Formula; Case; Functional; Remark; Result
Si2Cl6 adsorbed on Si-terminated Mo3Si(110) precovered with 7.4 Cl per nm²; slab cell with a surface area of 1.35 nm²; r²SCAN+rVV10//rev-vdW-DF2; the same calculation in rev-vdW-DF2 missed its lab check on clean surfaces; energy of adsorption (negative = exothermic) -0.50 eV
O3* on CH2CHCH2-precovered Ir(211), 1.8 CH2CHCH2 nm⁻²; slab cell with a surface area of 1.09 nm²; r²SCAN+rVV10//rev-vdW-DF2; "the same calculation in rev-vdW-DF2 missed its lab check on clean surfaces; a stray imaginary mode, so a lower structure may lie near; an adsorbed state may be short-lived; it may split as it lands"; energy of adsorption (negative = exothermic) -3.94 eV
EtOH adsorbed on InP(100)-(2×2), ending in P dimers with one H each; coverage 0.72 × 10¹⁴ cm⁻², molecular state; HSE06-D3//r²SCAN+rVV10; not checked against measurements; adsorption energy, defined as E(adsorbate/surface) − E(surface) − E(free adsorbate) -0.58 eV
SiMe3(NHSiMe3) adsorbed on hydroxylated wurtzite ZnO(0001), with 5.6 bridging OH per nm²; coverage 0.92 × 10¹⁴ cm⁻², molecular state; RPBE-D3//r²SCAN+rVV10; "not checked against measurements; the slab has an unscreened polarization field; a bond of the surface opens"; adsorption energy, defined as E(adsorbate/surface) − E(surface) − E(free adsorbate) -1.17 eV
ZrCl4/TiC(100) adsorption system with a bare substrate; coverage 0.82 × 10¹⁴ cm⁻², molecular state; r²SCAN+rVV10; this method missed its lab check; adsorption energy, defined as E(adsorbate/surface) − E(surface) − E(free adsorbate) -2.87 eV
Ti(CH3)Cl3 adsorbed on Si-terminated C54-TiSi2(111) precovered with 17.6 H per nm²; 1.36 nm² cell; rev-vdW-DF2; "this method missed its lab check on clean surfaces; the surface itself rearranges; the layer rearranges into a higher form than its reference, and a lower one may exist; it may split as it lands; the layer has a lower arrangement that the search missed; the search may have missed a lower arrangement of the layer; may include a further rebuilding of the surface"; energy of adsorption (negative = exothermic) -0.74 eV
MoOCl4 adsorbed on Mo(321) precovered with 7.2 Cl per nm²; 1.11 nm² cell; r²SCAN+rVV10//rev-vdW-DF2; "the same calculation in rev-vdW-DF2 missed its lab check on clean surfaces; an adsorbed state may be short-lived; it may split as it lands"; "energy of adsorption (negative = exothermic) -3.41 eV; E_ads − E_ads(clean surface), positive if weaker 4.19 eV"
adsorbed AsH3 on hydroxylated hexagonal-phase La2O3(0001) with a hydroxyl density of 10.0 OH nm⁻²; coverage 0.83 × 10¹⁴ cm⁻², molecular state; r²SCAN+rVV10; "not checked against measurements; one of several forms of this termination; the surface is metastable, as it has a lower form; a bond of the surface opens"; adsorption energy, defined as E(adsorbate/surface) − E(surface) − E(free adsorbate) -0.38 eV